DFT results

r²SCAN+rVV10 run on TaTeS (P3m1) finished: solar absorptance αs (flat surface) = 55 %, plasmonic quality factor −ε1/ε2 at 633 nm = 0.00, reflectance at 633 nm = 39 %
r2SCAN run on BaMgGe4 (P6/mmm) finished: solar absorptance αs (flat surface) = 34 %, plasmonic quality factor −ε1/ε2 at 800 nm = 0.91, reflectance at 800 nm = 65 %, visible light transmittance of a film 10 nm thick = 23 %
r2SCAN run on YMg2Pt (Fm-3m) finished: solar absorptance αs (flat surface) = 47 %, plasmonic quality factor −ε1/ε2 at 633 nm = 0.13, reflectance at 633 nm = 54 %, visible light transmittance of a film 10 nm thick = 31 %
r2SCAN run on LiPdIn2 (Fm-3m) finished: solar absorptance αs (flat surface) = 32 %, plasmonic quality factor −ε1/ε2 at 633 nm = 0.00, reflectance at 633 nm = 53 %, visible light transmittance of a film 10 nm thick = 20 %, ΔR between polarizations at 633 nm = 0 points, principal plasma energy ratio ħω_p,mid/ħω_p,max = 1
r2SCAN run on TiIrSn (F-43m) finished: solar absorptance αs (flat surface) = 52 %, plasmonic quality factor −ε1/ε2 at 633 nm = 0.00, reflectance at 633 nm = 56 %, visible light transmittance of a film 10 nm thick = 15 %, ΔR between polarizations at 633 nm = 0 points, mean interband contribution to Im ε between 800 and 2500 nm = 9.6
r²SCAN+rVV10 run on PdTe3Se2 (P-3m1) finished: solar absorptance αs (flat surface) = 30 %, plasmonic quality factor −ε1/ε2 at 633 nm = 0.54, reflectance at 633 nm = 72 %, visible light transmittance of a film 10 nm thick = 15 %, ΔR between polarizations at 633 nm = 1 points, mean interband contribution to Im ε between 800 and 2500 nm = 63.7
r2SCAN run on LiHfCu4 (F-43m) finished: solar absorptance αs (flat surface) = 33 %, plasmonic quality factor −ε1/ε2 at 633 nm = 0.61, reflectance at 633 nm = 64 %, visible light transmittance of a film 10 nm thick = 32 %, ΔR between polarizations at 633 nm = 0 points, mean interband contribution to Im ε between 800 and 2500 nm = 56.5
r2SCAN run on BaBe2Si2 (I4/mmm) finished: solar absorptance αs (flat surface) = 54 %, plasmonic quality factor −ε1/ε2 at 633 nm = 0.00, reflectance at 633 nm = 41 %, visible light transmittance of a film 10 nm thick = 29 %, ΔR between polarizations at 633 nm = 3 points, principal plasma energy ratio ħω_p,mid/ħω_p,max = 1